Simulation summary

Compound, Symmetry, System, Theory, Result
SnPb3Se2Te2, "P4/mmm, no. 123", under uniaxial strain of -1.5% in the [110] direction, PET-OMat-S (machine-learned potential), "strain-induced change in total energy 2.453 meV/atom; uniaxial stress (+ tensile, − compressive) -1.668 GPa"
Al3Se4, "R-3m, no. 166", -, rev-vdW-DF2, theoretical band gap 0.00 eV
HfTa2W8, C2/m, "+1.5% uniaxial strain along [001], other dimensions held", PBEsol, "density of electronic states g(E) within roughly 0.4 eV on either side of the Fermi level 0.518 states/eV per atom; strain-induced change in total energy 4.497 meV/atom; uniaxial stress (+ tensile, − compressive) 5.875 GPa"
Mn2BeMgTe4, "Cm, no. 8", under uniaxial strain of +4.5% in the [010] direction, evGW@r2SCAN, theoretical band gap 3.56 eV